DFT results

formula; space group; case; method; mean Fermi velocity vF [×10⁵ m/s]
ZrNiH; Cmcm; r2SCAN structure, axes a < c < b; r²SCAN + SOC; 4.59